First-principles data

When a (1 1 0)-oriented surface of L21 Rh2CuSn (4.3 Å thick film) is calculated with r2SCAN+SOC, the density of states within about 0.2 eV of the Fermi level is 1.057 states/eV per atom.
When an isolated sheet of tantalum platinum selenide TaPtSe5 [Cmcm] (2-layer-thick film) is calculated with MS-B86bl, the density of states within about 0.2 eV of the Fermi level is 0.218 states/eV per atom.
We ran WC on a (1 0 0)-oriented surface of intermetallic SrCa2Pd2 [P4/mbm] (7.9 Å thick film) (remark: doubtful) and found that its density of states within about 0.2 eV of the Fermi level is 0.354 states/eV per atom.
We ran SCAN+rVV10 on the (110) surface of La2Ni3Si2 [C2/m] (10.4 Å film) and found that its density of states within about 0.2 eV of the Fermi level is 0.677 states/eV per atom.
When the barium copper silicide BaCu2Si [Pmmn] is calculated with r2SCAN, the density of states within about 0.2 eV of the Fermi level is 0.337 states/eV per atom.
We ran HSE06 on intermetallic TiNbMo4 [Cmmm] and found that its density of states within about 0.2 eV of the Fermi level is 0.472 states/eV per atom.
When a (100) film of Hf2TaSi2 (about 14 Å thick (on the ordered crystal's own axes), with Nb for the outermost Hf) is calculated with r2SCAN, the density of states within about 0.2 eV of the Fermi level is 0.673 states/eV per atom.
When a (0 1 0)-oriented surface of lanthanum aluminum germanide La3Al4Ge2 [C2/m] (8.6 Å thick film) is calculated with v2-sregTM, the density of states within about 0.2 eV of the Fermi level is 0.592 states/eV per atom.
We ran r2SCAN on a (110)-cut slab of ordered Zr0.5Ti0.5Pd (slab thickness of about 13 Å, surface indexed in the ordered cell) and found that its density of states within about 0.2 eV of the Fermi level is 0.903 states/eV per atom.
When Sc2HfP2 [P4/mbm] is calculated with HSE12, the density of states within about 0.2 eV of the Fermi level is 0.546 states/eV per atom.
When the (110) surface of Ta2Ni3 [P4/nmm] (8.9 Å film) is calculated with PBEsol, the density of states within about 0.2 eV of the Fermi level is 0.624 states/eV per atom.
We ran r2SCAN+SOC on MgLaCu2Al [I-4m2] and found that its density of states within about 0.2 eV of the Fermi level is 0.763 states/eV per atom.